DFT-r2SCAN run on tetragonal Al4Ru5Ti [No. 123], at 10 GPa finished: density of states within about 0.2 eV of the Fermi energy = 0.681 states/eV per atom
WC+SOC run on tetragonal AgPt5Se [No. 123] finished: density of states within about 0.2 eV of the Fermi energy = 0.614 states/eV per atom